- thermally activated (plasma-free) ALD of Mo<sub>3</sub>Si on Mo<sub>3</sub>Si(110) with Si termination, exposures in the order MoCl<sub>4</sub>, Si<sub>2</sub>Cl<sub>6</sub>, H<sub>2</sub>, doses: 10 Pa for 2 s then 100 Pa for 10 s then 100 Pa for 10 s, with 5 s purges: a mean-field microkinetic model on optB88-vdW//rev-vdW-DF2 (worse than guessing on published processes) (remark: this model missed its lab check; no growth of Mo3Si; that may be false, as this functional puts deposition too far uphill; not yet steady) net growth per cycle (GPC) of Mo at 100 °C 0.024 atoms/nm², net growth per cycle (GPC) of Si at 100 °C -0.0087 atoms/nm²
- deposition of molybdenum on Mo(110) by thermal ALD cycles of MoO<sub>2</sub>F<sub>2</sub>/AlH<sub>3</sub>(N(CH<sub>3</sub>)<sub>3</sub>), doses: 10 Pa for 2 s then 100 Pa for 10 s, with 5 s purges: a mean-field microkinetic model on r²SCAN+rVV10//rev-vdW-DF2 (worse than guessing on published processes) (remark: this model missed its lab check; saturation is unsure, as dense layers rebuild the surface; no growth of Mo, with solid Al2O3 favoured; that may be false, as this functional puts deposition too far uphill; the co-reactant alone keeps depositing its own metal; not yet steady) net growth per cycle (GPC) of Mo at 100 °C 0.00 atoms/nm²